{"formula": "rhombohedral GePbC₃", "sg": "No. 166", "xc": "r²SCAN+rVV10", "lowest optical-branch frequency at the BZ center (negative for an imaginary mode) [cm^-1]": -80.96}
{"formula": "tetragonal AgGaS₂", "xc": "DFT (PBEsol)", "lowest optical-branch frequency at the BZ center (negative for an imaginary mode) [cm^-1]": 33.31}